First-principles data

Formula  System  Method  Remark  Bond dissociation energy at 0 K [eV]
gas-phase dissociation SiH2(tBu) → SiH(tBu) + H  -  ωB97M-V//ωB97X-D3(BJ)  not checked against measurements  2.75
splitting of a free RuHCl3 molecule into neutral RuHCl2 and Cl fragments  -  PBE0-D3(BJ)//ωB97X-D3(BJ)  not checked against measurements; a ground state's spin is unsure  2.42
splitting of a free CH2FCHF molecule into neutral C2H3F and F fragments  parent molecule: 1,2-difluoroethyl radical  CCSD(T)//ωB97X-D3(BJ)  not checked against measurements  1.88
dissociation of gaseous FeI(CO) into FeI and CO  -  PBE0-D3(BJ)//ωB97X-D3(BJ)  not checked against measurements; a ground state's spin is unsure  1.82